DFT results

## CaTiGeO5 (C2/c)
r²SCAN results
volumetric mass density: 4.13 g/cc
decomposition energy ΔEd (compound minus competing phases): -16 meV/atom
cohesion energy: 5.97 eV atom⁻¹

## KAs4O6(N3) (P6/mmm)
r²SCAN+rVV10 results
volumetric mass density: 3.62 g/cc
decomposition energy ΔEd (compound minus competing phases): 93 meV/atom
cohesion energy: 4.21 eV atom⁻¹

## ordered Cd0.2Zn0.8Te0.8S0.2 (Imm2)
r²SCAN results
volumetric mass density: 5.47 g/cc
decomposition energy ΔEd (compound minus competing phases): 29 meV/atom
cohesion energy: 2.52 eV atom⁻¹

## Ba6Bi13Se26 (barium bismuth selenide) (Pm)
r²SCAN+rVV10 results
volumetric mass density: 6.83 g/cc
decomposition energy ΔEd (compound minus competing phases): 27 meV/atom
cohesion energy: 3.56 eV atom⁻¹
electronic DOS g(EF): 0.31 per eV per atom

## Ba4As2I (R-3m)
r²SCAN+rVV10 results
volumetric mass density: 4.24 g/cc
decomposition energy ΔEd (compound minus competing phases): 41 meV/atom
cohesion energy: 3.81 eV atom⁻¹
electronic DOS g(EF): 0.24 per eV per atom

## CaPd6Bi (P4/mmm)
r²SCAN results
volumetric mass density: 10.76 g/cc
decomposition energy ΔEd (compound minus competing phases): 22 meV/atom
cohesion energy: 4.02 eV atom⁻¹
electronic DOS g(EF): 0.39 per eV per atom

## SnGeTe2 (R3m), no spin
r²SCAN+rVV10 results
volumetric mass density: 6.28 g/cc
cohesion energy: 3.28 eV atom⁻¹

## CaLa17Sc6O36 (calcium lanthanum scandium oxide) (P1)
r²SCAN results
volumetric mass density: 5.47 g/cc
decomposition energy ΔEd (compound minus competing phases): 65 meV/atom
cohesion energy: 6.91 eV atom⁻¹
electronic DOS g(EF): 0.35 per eV per atom

## K2NiF4-type barium orthoplumbate
r²SCAN+rVV10 results
volumetric mass density: 7.37 g/cc
decomposition energy ΔEd (compound minus competing phases): -21 meV/atom
cohesion energy: 4.97 eV atom⁻¹
measured: density = 7.34 g/cm³ (tetragonal)

## Er-Rh-Zn compound ErRh3Zn2 (P-3m1)
r²SCAN results
volumetric mass density: 11.17 g/cc
decomposition energy ΔEd (compound minus competing phases): 0 meV/atom
electronic DOS g(EF): 0.52 per eV per atom

## TiFeSi (titanium iron silicide) (Pnma)
r²SCAN results
volumetric mass density: 5.45 g/cc
decomposition energy ΔEd (compound minus competing phases): -33 meV/atom
cohesion energy: 5.32 eV atom⁻¹
electronic DOS g(EF): 0.25 per eV per atom
measured: TiFeSi (ordered Fe2P-type superstructure, orthorhombic, Ima2): density = 5.51 g/cm³ (X-ray density)

## arsenopyrite-type iridium pernitride
r²SCAN results
volumetric mass density: 13.31 g/cc
decomposition energy ΔEd (compound minus competing phases): 323 meV/atom
cohesion energy: 5.26 eV atom⁻¹

## ErV3O9 (C2/c)
r²SCAN results
volumetric mass density: 3.30 g/cc
decomposition energy ΔEd (compound minus competing phases): 32 meV/atom

## Re-Al compound ReAl6 (Cmcm)
r²SCAN results
volumetric mass density: 5.17 g/cc
decomposition energy ΔEd (compound minus competing phases): 16 meV/atom
cohesion energy: 4.35 eV atom⁻¹
electronic DOS g(EF): 0.20 per eV per atom
measured: density = 5.1 g/cm³ (X-ray)

## CaNiSi3 (calcium nickel silicide) (Cmmm)
r²SCAN results
volumetric mass density: 3.65 g/cc
decomposition energy ΔEd (compound minus competing phases): 12 meV/atom
cohesion energy: 4.64 eV atom⁻¹
electronic DOS g(EF): 0.28 per eV per atom

## post-perovskite MgGeO3 (Cmcm)
r²SCAN results
volumetric mass density: 5.29 g/cc
decomposition energy ΔEd (compound minus competing phases): 135 meV/atom
cohesion energy: 5.01 eV atom⁻¹
measured: MgGeO3 (ilmenite, R-3): density = 4.97 g/cm³

## InB3O6 (Ibam)
r²SCAN results
volumetric mass density: 4.37 g/cc
decomposition energy ΔEd (compound minus competing phases): 95 meV/atom
cohesion energy: 6.09 eV atom⁻¹

## ordered Sr0.25Ca0.75O (R-3m)
r²SCAN results
volumetric mass density: 3.87 g/cc
decomposition energy ΔEd (compound minus competing phases): 21 meV/atom
cohesion energy: 5.56 eV atom⁻¹

## BaPtAs2 (barium platinum arsenide) (Cmcm)
r²SCAN results
volumetric mass density: 8.52 g/cc
decomposition energy ΔEd (compound minus competing phases): 27 meV/atom
cohesion energy: 4.33 eV atom⁻¹
electronic DOS g(EF): 0.32 per eV per atom

## Ti2AlO (P63/mmc)
r²SCAN results
volumetric mass density: 4.50 g/cc
decomposition energy ΔEd (compound minus competing phases): 64 meV/atom
cohesion energy: 5.55 eV atom⁻¹
electronic DOS g(EF): 0.60 per eV per atom

## Ru3Pd (Fm-3m)
r²SCAN results
volumetric mass density: 11.88 g/cc
decomposition energy ΔEd (compound minus competing phases): 529 meV/atom
cohesion energy: 5.21 eV atom⁻¹
electronic DOS g(EF): 0.85 per eV per atom

## LiMgBN2 (I-4m2)
r²SCAN results
volumetric mass density: 1.85 g/cc
decomposition energy ΔEd (compound minus competing phases): -17 meV/atom
cohesion energy: 4.89 eV atom⁻¹
measured: LiMgBN2 (tetragonal): density = 1.81 g/cm³ (X-ray density)

## TbNi2B2C (I4/mmm)
r²SCAN results
volumetric mass density: 7.96 g/cc
decomposition energy ΔEd (compound minus competing phases): -29 meV/atom
electronic DOS g(EF): 0.51 per eV per atom

## LiCaZn2Ge2 (P-3m1)
r²SCAN results
volumetric mass density: 4.87 g/cc
decomposition energy ΔEd (compound minus competing phases): 21 meV/atom
cohesion energy: 2.83 eV atom⁻¹
electronic DOS g(EF): 0.35 per eV per atom